First-principles data

Q: What does GGA-PBE give for WTiV2O8 (space group P2/m) (at 4 GPa)?
A: The volume is 10.5 Å³/atom.

Q: What does GGA-PBEsol give for ZnCd₂Se₂Te (space group P3m1, trigonal)?
A: The energy of formation is -0.52 eV/atom.

Q: What does PBE+D3(BJ) give for In₃GaSe₂S₂ (space group P3m1, trigonal) (+3% biaxial strain in the (0001) plane, other dimensions held)?
A: The energy relative to the unstrained cell is 13.19 meV/atom and the mean in-plane stress, positive in tension is 2.539 GPa.

Q: What does PBE+D3(BJ) give for ZrPtS4 (space group P2/m) (-1.5% uniaxial strain along [010])?
A: The longest distance from Zr to its first shell of neighbours is 2.545 Å and the mean transverse strain is 0.463 %.